orthorhombic Ge₇Si [Amm2]
functional: r²SCAN
formation energy: 0.01 eV per atom

monoclinic Sn₃Ge [C2/m]
functional: GGA-PBE
formation energy: 0.10 eV per atom

tetragonal W₂MoV₃Si₃ [I4mm]
functional: MS2
remark: doubtful: it includes the strain energy of another functional's geometry
formation energy: -0.15 eV per atom

hexagonal WMoS₂Se₂ [P6̄m2]
functional: DFT-LDA
remark: doubtful: it includes the strain energy of another functional's geometry
formation energy: -0.86 eV per atom

tetragonal InGaAs₂ [P4/mmm]
functional: PW91
formation energy: 0.13 eV per atom

tetragonal TiWO₅ [I4mm]
functional: GGA-PBEsol
formation energy: -2.41 eV per atom

trigonal CuAlNF [P3m1]
functional: PET-MAD-S 1.6 (machine-learned potential)
formation energy: -1.50 eV per atom

tetragonal AuNi₂ [I4/mmm]
functional: GGA-PBE
remark: doubtful: it includes the strain energy of another functional's geometry
formation energy: 0.15 eV per atom

TiSnS4, sheet
functional: DFT-LDA
remark: doubtful: it includes the strain energy of another functional's geometry
formation energy: -0.85 eV per atom

hexagonal ZrMo₂N₃ [P6₃22]
functional: DFT-LDA
formation energy: -1.17 eV per atom

trigonal GeZn₂O₃ [P3m1]
functional: r²SCAN
formation energy: -1.24 eV per atom

orthorhombic Mg₂CuO₃ [Immm]
functional: GGA-PBEsol
remark: doubtful: it includes the strain energy of another functional's geometry
formation energy: -2.05 eV per atom

LuTaS₂Se₂, 2D slab
functional: PET-MAD-S 1.6 (machine-learned potential)
formation energy: -1.43 eV per atom

Cd7HgSe8 [P3m1]
functional: GGA-PBE
formation energy: -0.61 eV per atom

orthorhombic Sc₃RuC₄ [Immm]
functional: MACE-MPA-0 (machine-learned potential)
formation energy: -0.55 eV per atom

tetragonal Al₇As₆Sb [I4̄m2]
functional: GGA-PBEsol
formation energy: -0.37 eV per atom

trigonal Ti₂Si₃C₃Sn₂ [P3m1]
functional: GGA-PBEsol
formation energy: 0.31 eV per atom

trigonal WVS₂Se₂ [P3m1]
functional: GGA-PBE
remark: doubtful: it includes the strain energy of another functional's geometry
formation energy: -0.77 eV per atom

rhombohedral Li₂Ca₄AgCd [R3̄m]
functional: PBE+D3
formation energy: -0.24 eV per atom

tetragonal WRe₂O₉ [P4/mmm]
functional: SCAN
remark: doubtful: it includes the strain energy of another functional's geometry
formation energy: -1.83 eV per atom

trigonal MgZn₂S₂Se [P3m1]
functional: GGA-PBEsol
formation energy: -0.95 eV per atom

orthorhombic Hg₃SeTe₂ [C222]
functional: r²SCAN+D4
remark: doubtful: it includes the strain energy of another functional's geometry
formation energy: -0.19 eV per atom

cubic MoP [Fm3̄m]
functional: vdW-DF-cx
formation energy: -0.03 eV per atom

cubic Ti₄Ge₃C [P4̄3m]
functional: GGA-PBEsol
formation energy: 0.25 eV per atom

trigonal MgGe₂ZrO₅ [P3m1]
functional: DFT-LDA
remark: doubtful: it includes the strain energy of another functional's geometry
formation energy: -2.26 eV per atom

rock salt SnSb
functional: GGA-PBE
formation energy: 0.01 eV per atom

rhombohedral Hf₄TaC₅ [R3̄m]
functional: PET-OMAD-S (machine-learned potential)
formation energy: -0.98 eV per atom

rhombohedral TiNbNi₃Al₃ [R3m]
functional: PW91
remark: doubtful: it includes the strain energy of another functional's geometry
formation energy: -0.44 eV per atom

trigonal Na₂PO₈Br [P3]
functional: SevenNet-0 (machine-learned potential)
formation energy: -0.93 eV per atom

MgCo2O3 [Imm2]
functional: DFT-LDA
remark: not the ground state; doubtful: it includes the strain energy of another functional's geometry
formation energy: -1.38 eV per atom

orthorhombic HfV₃O₈ [Immm]
functional: GGA-PBEsol
remark: doubtful: it includes the strain energy of another functional's geometry
formation energy: -2.74 eV per atom

trigonal TiMoCN [P3m1]
functional: GGA-PBEsol
remark: doubtful: it includes the strain energy of another functional's geometry
formation energy: -0.65 eV per atom